HexSH adsorbed on amorphous Si3N4 with 4.3 NH2 and 4.3 NH per nm², coverage 0.86 per nm², intact | RPBE-D3//r²SCAN+rVV10 (remark: not checked against measurements; one small patch, and a learned potential made the glass; the surface is metastable, as it has a lower form) | adsorption energy (negative if bound) -0.87 eV
Mo (space group Im-3m), C migration by the interstitial mechanism, under 1 bar each of CH4 and H2, as if the solution stayed dilute and no compound formed | r²SCAN+rVV10 + harmonic transition-state theory on rescaled r²SCAN geometries and vibrations (remark: the same calculation in r2SCAN missed its lab check on diffusivities) | log10 of the permeability in atoms/(m s) (100 °C) -21.2 | log10 of the permeability in atoms/(m s) (400 °C) 0.7 | log10 of the permeability in atoms/(m s) (800 °C) 11.0
gaseous Mo(MeCp)(CO), name: carbonyl(methylcyclopentadienyl)molybdenum | PBE0-D3(BJ)//ωB97X-D3(BJ) (remark: not checked against measurements; a ground state's spin is unsure) | vertical electron affinity 0.58 eV | adiabatic electron affinity 0.74 eV | anion vertical detachment energy 0.84 eV
InAs (F-43m) with C on 3.7% of the As sites (6.6×10²⁰ cm⁻³), periodic array of neutral dopants, at the undoped r2SCAN+rVV10 lattice, no spin-orbit coupling | HSE06 on r²SCAN geometries (remark: not checked against measurements) | Fermi level below the valence band edge (undoped host with as many holes in rigid bands) 0.212 eV | density of states at the Fermi level (undoped host with as many holes in rigid bands) 4.8e+21 per eV per cm³
Cl⁻ production by DEA to gas-phase WCl2(NH2) with WCl(NH2) as the neutral fragment | B2GP-PLYP-D3(BJ)//ωB97X-D3(BJ) (remark: not checked against measurements; a ground state's spin is unsure) | thermochemical threshold energy at 0 K 1.16 eV
Be–Sc pair (neutral atoms, isolated), for the lowest-energy unrestricted determinant found | scalar-relativistic r²SCAN | expectation value of S² (2.2 Å apart) 3.79
gas-phase silylation reaction SnCl4 + SiH4 → Sn(SiH3)Cl3 + HCl | ωB97M-V//ωB97X-D3(BJ) (remark: not checked against measurements) | reaction enthalpy at 298 K 32.5 kJ/mol | Gibbs energy of reaction at 100 °C and 1 bar 25.1 kJ/mol | Gibbs energy of reaction at 200 °C and 1 bar 23.5 kJ/mol | Gibbs energy of reaction at 300 °C and 1 bar 21.8 kJ/mol | Gibbs energy of reaction at 400 °C and 1 bar 20.1 kJ/mol
gaseous OsCl3, name: osmium trichloride | ωB97M-V//ωB97X-D3(BJ) (remark: not checked against measurements; includes a large, rough spin-orbit shift) | anion vertical detachment energy 3.20 eV
free-standing (001) slab of polar orthorhombic (Pca21) Hf0.5Zr0.5O2 with 6 cation layers, polar axis c, Hf and Zr in alternate planes, with 1 × (O added as a peroxide) on each face per 26 Å² cell, faces named by its polarization as cut | PBEsol on r²SCAN+rVV10 geometries (remark: not checked against measurements) | energy of the crystal that it was cut from relative to the bulk monoclinic (P21/c) phase 55.8 meV per cation
ZrPd2 (space group I4/mmm) | r²SCAN + Boltzmann transport with electron-phonon scattering (remark: this method missed its lab check on Hall coefficients for a constant mean free path; the lattice has imaginary phonons at 295 K in one or more functionals; so anisotropic that a polycrystal's value can lie far from the mean) | ordinary weak-field Hall coefficient at 295 K (negative if electron-like) (field along a) -2.51 ×10⁻¹⁰ m³/C | ordinary weak-field Hall coefficient at 295 K (negative if electron-like) (field along c) 0.448 ×10⁻¹⁰ m³/C | ordinary weak-field Hall coefficient at 295 K (negative if electron-like) (averaged over directions) -1.52 ×10⁻¹⁰ m³/C | phonon-limited Hall mobility at 295 K (from the means over directions) 9.7 cm²/(V s)
O-precovered Ru(0001) (0.25 ML, hcp sites, 2×2), surface O atom (bonded to 3 Ru, and to W of the adsorbate; level with the adsorbate-free surface's top heavy atom) beside reacted WOCl4 (split into Cl3OW (on O and Ru) and Cl (on Ru)), areal coverage of 0.99 per square nanometer | r²SCAN+rVV10 (remark: other products may be lower) | shortest bond length O-Ru 2.01 Å | longest bond length O-Ru 2.08 Å | bond length O-W (to the adsorbate) 2.27 Å
gallium zinc oxide (amorphous, 2 Ga per 1 Zn), Ga atom (with a share of the trapped electrons; neighbours O at 1.84, 1.93 and 1.99 Å; nearest metal Ga at 2.61 Å; 1.45 Å from the defect) at an O vacancy (charge 0; the missing O was bonded to 3 Ga; nearest metals Ga at 1.4 Å, Ga at 1.6 Å, Ga at 2.3 Å, Ga at 3.4 Å and Zn at 3.4 Å) | LAK on r²SCAN geometries (remark: such values missed their lab check; a learned potential made the glass) | quadrupole coupling C_Q of ⁷¹Ga -27.0 MHz | field-gradient asymmetry η 0.71
CHCO adsorbate on W(110) | rev-vdW-DF2 | net Bader charge on the adsorbate -1.46 e | work function change on adsorption (one adsorbate per 1.14 nm²) 0.02 eV | highest harmonic wavenumber of the adsorbate 2963 cm-1
amorphous InGaZnO4 cooled from the melt at 270 K/ps, O atom (neighbours Ga at 1.89 Å (which has 4 O), Ga at 1.92 Å (4 O), In at 2.37 Å (6 O), In at 2.38 Å (4 O); 2.63 Å from the defect) at an O vacancy (charge +1; the missing O was bonded to 2 In and 1 Ga; nearest metals In at 2.0 Å, In at 2.1 Å, Ga at 2.3 Å, Ga at 3.5 Å and In at 3.8 Å) | HSE06 on r²SCAN geometries (remark: a learned potential made the glass; this form is never the stable one in HSE06) | net s spin on the atom (in its PAW sphere) 0.008 electrons | net p spin on the atom (in its PAW sphere) 0.049 electrons
methylated amorphous SiO2 (a model of SiOCH), with 2.8 Si-CH3 and 1.4 OH per nm², hexamethyldisilazane adsorbed, 1.45 nm² cell, gas at 10 Pa | transition-state theory on ωB97M-V//r²SCAN+rVV10 (remark: not checked against measurements; one patch of a glass that a learned potential made; the slab may have a lower form) | log10 of the equilibrium fractional coverage by the intact molecule, ignoring reactions (250 °C) -5.8
third transition state in the aqueous oxidation of the Si-Ge bond of Si(SiH3)2(OH)-GeH3 (a cluster model of SiGe) by H2O2, 3 further explicit waters, etchant at 1 mol/L, multistep oxidation; at this point: Ge-O forms, Si-Ge breaks, O-O breaks and 2 H transfers | B3LYP-D4/C-PCM | Si-Ge distance (bond to the leaving group) 2.545 Å | magnitude of the imaginary frequency 280 cm-1